First-principles data

formula & space group & system & theory & surface energy [J/m²] \\
\hline
TiOBr$_{2}$ (titanyl bromide) & No. 12 & (31$\bar{1}$) surface & r2SCAN+rVV10 & 0.30 \\